TiNi<sub>6</sub>Ge (P4/mmm), neutral V<sub>Ni</sub> center (next to 4 Ge and 8 Ni), 32-atom supercell, referenced to the pure elements by PBEsol => ΔE<sub>f</sub> 1.26 eV
TiAu, (100) slab, around 14 angstroms thick, outermost gold swapped out for platinum by HSE06 (remark: doubtful) => net magnetic moment μ 0.64 Bohr magnetons per atom
Ti<sub>2</sub>VSi<sub>3</sub> (Amm2), neutral Si<sub>Ti</sub> center (site 1 of 2), 36-atom supercell by r2SCAN => mean outward relaxation of the nearest neighbours around the defect -0.022 angstrom, largest atomic shift in the host crystal 0.207 angstrom
SrCuSF (P4/nmm), Bi<sub>S</sub> center, 1 in every 8 substituted by r2SCAN => energy of substitution 3.29 eV
LaAgIn<sub>5</sub> (P4/mmm), neutral In<sub>i</sub> center, 28-atom supercell by r2SCAN => electronic density of states near the Fermi level (within about 0.4 eV) 0.420 states/eV per atom
D03 trimanganese silicide(110) slab, 7.9 Å thin film by PBEsol => nearest-neighbor distance averaged over all atoms 2.383 angstrom, distance between the top and bottom atomic planes of the slab 6.050 angstrom, smallest interatomic separation 2.354 angstrom
Na2Cu2ZrS4 (C2/m) by HSE06 => smallest interatomic separation 2.288 angstrom
NbTi<sub>2</sub>Sn<sub>2</sub>S<sub>10</sub> (C2/m) by r2SCAN+D3(BJ) => ΔE<sub>f</sub> -1.07 eV per atom
ordered AlP<sub>0.75</sub>As<sub>0.25</sub>(11-20) slab (P3m1), 5.8 Å thin film by GW (G0W0@PBEsol) => calculated minimum direct energy gap 2.510 eV
Bi<sub>2</sub>SO<sub>6</sub>(001) slab (C2/c), 15.6 Å thin film by MACE-MPA-0 (machine-learned potential) => surface energy γ 0.44 J m⁻²
ordered GaSe<sub>0.5</sub>S<sub>0.5</sub> (P2/m), 2D sheet, 1-layer by HISS => IP 6.82 eV
FeAlGe (P42/mmc), Ni substituting for Fe, 1 in 8 by HSE06 => energy of substitution -1.77 eV
V<sub>3</sub>C<sub>2</sub> (R-3c) by PBEsol+DMFT => largest long-lived d-shell local moment in the paramagnetic state 0.139 Bohr magnetons, highest instantaneous on-site magnetic moment of the d electrons 1.776 Bohr magnetons, quasiparticle mass enhancement factor m*/m<sub>b</sub> 1.223
MgLa<sub>2</sub>Sn<sub>9</sub> (P4/mmm), As<sub>Sn</sub> center (site 3 of 4), 1 in every 18 substituted by rev-vdW-DF2 => electronic density of states near the Fermi level (within about 0.4 eV) 0.548 states/eV per atom
GdNbO4 (C2/c), In substituting for Nb, 1 in 4 by PBEsol => unit-cell edge length a 7.178 angstrom, length of lattice vector b 11.00 angstrom, length of lattice vector c 5.186 angstrom, average bond length at the dopant site (4 nearest neighbors) 2.077 angstrom, change in cell volume per atom 1.318 %
Li<sub>2</sub>CrCl<sub>4</sub> (C2/c), neutral Cr<sub>i</sub> center, 28-atom supercell by TASK (remark: not the ground state) => total spin magnetic moment of the cell 22 Bohr magnetons, maximum local spin moment 3.919 Bohr magnetons